Ba$_{2}$Be$_{2}$ZrO$_{6}$ (C2/m) by r²SCAN => total magnetic moment per atom 0.00 μ_B/atom